First-principles data

According to r2SCAN, Ti3Cu2Ag in P4/nmm has a ρ_calc of 6.85 g cm⁻³, a decomposition energy (negative if stable) of 63 meV per atom, an atomization energy per atom of 4.17 eV atom⁻¹ and a density of states at the Fermi level of 0.63 per eV per atom.